Calculated properties

| Compound | System | Method | Remark | Result |
|---|---|---|---|---|
| GaSb (F-43m) with 6.25% of the Sb atoms replaced by C (1.1×10²¹ cm⁻³) | non-SOC calculation, ordered array of charge-neutral dopants, undoped r2SCAN+rVV10 cell parameters | LAK on r2SCAN geometries | not checked against measurements | Fermi level depth below the valence band maximum (undoped host, rigid-band approximation, same hole concentration) 0.388 eV; Fermi-level DOS of the undoped crystal in the rigid-band approximation (RBA) at the same hole density p 4.7e+21 per eV per cm³ |
| AlSb (F-43m) with Be on 3.12% of the Al sites (5.4×10²⁰ cm⁻³) | periodic array of neutral dopants, at the undoped r2SCAN+rVV10 lattice, no spin-orbit coupling | DFT (r2SCAN) | not checked against measurements | Fermi level depth below the valence band maximum (undoped host, rigid-band approximation, same hole concentration) 0.174 eV; Fermi-level DOS of the undoped crystal in the rigid-band approximation (RBA) at the same hole density p 4.7e+21 per eV per cm³ |
| Ca-substituted GaAs (F-43m, 3.12% Ca occupancy on the Ga site, 6.9×10²⁰ cm⁻³) | periodic charge-neutral doping, pristine r2SCAN lattice constants, SOC not included | DFT (r2SCAN) | not checked against measurements | hole Fermi energy measured down from the top of the valence band 0.160 eV; εc − εF 1.075 eV |
| Hg-substituted GaAs (F-43m, 1.56% Hg occupancy on the Ga site, 3.4×10²⁰ cm⁻³) | periodic charge-neutral doping, pristine r2SCAN lattice constants, SOC not included | DFT (r2SCAN) | not checked against measurements | hole Fermi energy measured down from the top of the valence band 0.133 eV; εc − εF 0.976 eV |
| Zn-substituted BAs (F-43m, 1.56% Zn occupancy on the B site, 5.7×10²⁰ cm⁻³) | periodic charge-neutral doping, pristine r2SCAN lattice constants, SOC not included | DFT (r2SCAN) | not checked against measurements | hole Fermi energy measured down from the top of the valence band 0.231 eV; εc − εF 1.467 eV |
| Cd-substituted GaSb (F-43m, 1.56% Cd occupancy on the Ga site, 2.7×10²⁰ cm⁻³) | non-SOC calculation, ordered array of charge-neutral dopants, undoped r2SCAN+rVV10 cell parameters | TASK on r2SCAN geometries | not checked against measurements | εv − εF for the undoped host with a jellium background at matched hole concentration 0.175 eV |
| ZnSe (F-43m) with Na on 3.12% of the Zn sites (6.9×10²⁰ cm⁻³) | periodic array of neutral dopants, at the undoped r2SCAN lattice, no spin-orbit coupling | LAK on r2SCAN geometries | not checked against measurements | εv − εF for the undoped host with a jellium background at matched hole concentration 0.140 eV |
| Sb-substituted ZnTe (F-43m, 1.56% Sb occupancy on the Te site, 2.8×10²⁰ cm⁻³) | non-SOC calculation, ordered array of charge-neutral dopants, undoped r2SCAN+rVV10 cell parameters | DFT (r2SCAN) | not checked against measurements | hole Fermi energy measured down from the top of the valence band 0.089 eV; εc − εF 1.869 eV |
| heavily Be-doped Si3Ge (P-4m2) with 6.25% substitution on the Ge sublattice (7.5×10²⁰ cm⁻³) | ordered alloy, periodic dopants in charge state q = 0, undoped lattice parameters from r2SCAN, w/o SOC | LAK on r2SCAN geometries | not checked against measurements | hole Fermi energy measured down from the top of the valence band 0.398 eV; εc − εF 1.249 eV |
| Sb-substituted CdTe (F-43m, 3.12% Sb occupancy on the Te site, 4.5×10²⁰ cm⁻³) | non-SOC calculation, ordered array of charge-neutral dopants, undoped r2SCAN+rVV10 cell parameters | DFT (r2SCAN) | not checked against measurements | Fermi level depth below the valence band maximum (undoped host, rigid-band approximation, same hole concentration) 0.126 eV; Fermi-level DOS of the undoped crystal in the rigid-band approximation (RBA) at the same hole density p 5.4e+21 per eV per cm³ |
| P-3m1 HfS2 doped with 1.7×10^21 cm^-3 N on S sites (5.56% substitution) | bulk layered structure, periodically repeated neutral impurities, r2SCAN+rVV10 lattice of the pure host, spin-orbit coupling not included | TASK on r2SCAN+rVV10 geometries | not checked against measurements | Fermi level depth below the valence band maximum (undoped host, rigid-band approximation, same hole concentration) 0.255 eV; Fermi-level DOS of the undoped crystal in the rigid-band approximation (RBA) at the same hole density p 1e+22 per eV per cm³ |
| SiGe (F-43m) with 6.25% of the Ge atoms replaced by Cd (1.5×10²¹ cm⁻³) | ordered alloy, periodic dopants in charge state q = 0, undoped lattice parameters from r2SCAN, w/o SOC | HSE06 on r2SCAN geometries | not checked against measurements | Fermi level depth below the valence band maximum (undoped host, rigid-band approximation, same hole concentration) 0.672 eV; Fermi-level DOS of the undoped crystal in the rigid-band approximation (RBA) at the same hole density p 7.6e+21 per eV per cm³ |